Calculated properties

[r2SCAN-D4//ωB97X-D3(BJ)] gas-phase reaction HfCp2Cl2 + SiH3OH → Hf(OSiH3)Cp2Cl + HCl, second reactant: a molecular model of a lone silanol, in its smallest model; surface modeled: silica (remark: not checked against measurements; the saddle lies below the separated products): singlet TS enthalpy relative to isolated reactants (T = 298 K) = -0.9 kJ/mol
[PBE0-D3(BJ)] gas-phase reaction IrCl(PF3)2 + H2 → IrH(PF3)2 + HCl (remark: not checked against measurements; the saddle lies below the separated products; oxidative addition wasn't searched): single-step enthalpy of the transition state relative to separated reactants at 298 K = 31.5 kJ/mol, activation entropy at 298 K and 1 bar for a single step, relative to separated reactants = -106 J/(mol K)
[ωB97M(2)//PBE0-D3(BJ)] gas-phase reaction Al(CH3CH(CH2)CH3)2(acac) → Al(CH3CH(CH2)CH3)(acac)(CH3) + CH3CHCH2, acac: acetylacetonate (remark: the same calculation in ωB97M-V missed its lab check on main-group barriers): single-step activation enthalpy at 298 K = 249.4 kJ/mol
[r2SCAN-D4//PBE0-D3(BJ)] the gas-phase reaction GaH2(NiPr2) → GaH + HNiPr2 (remark: not checked against measurements): single-step enthalpy barrier at 298 K = 220.8 kJ/mol
[PBE0-D3(BJ)//ωB97X-D3(BJ)] the gas-phase insertion SiCl(CH3)3 + SiH2 → CH3SiH2SiCl(CH3)CH3 (remark: the same calculation in ωB97M-V missed its lab check on activation energies): singlet TS enthalpy relative to isolated reactants (T = 298 K) = 5.1 kJ/mol
[PBE0-D3(BJ)//ωB97X-D3(BJ)] bimolecular gas-phase exchange Pt(CH₃)₂(CO)₂ + AlCl₃ → Pt(CH₃)Cl(CO)₂ + Al(CH₃)Cl₂ (remark: not checked against measurements; the saddle lies below the separated products): singlet TS enthalpy relative to isolated reactants (T = 298 K) = 0.7 kJ/mol
[PW6B95-D3(BJ)//ωB97X-D3(BJ)] gas-phase reaction H2O + cyclo[OSiH2OSiH2] → HOSiH2OSiH2OH, second reactant: a molecular model of a siloxane ring of two Si; surface modeled: silica (remark: not checked against measurements): singlet TS enthalpy relative to isolated reactants (T = 298 K) = 43.7 kJ/mol
[CCSD(T)//PBE0-D3(BJ)] gas-phase reaction BMe2(NMe2) → BHMe2 + MeN=CH2 (remark: not checked against measurements): single-step enthalpy barrier at 298 K = 246.7 kJ/mol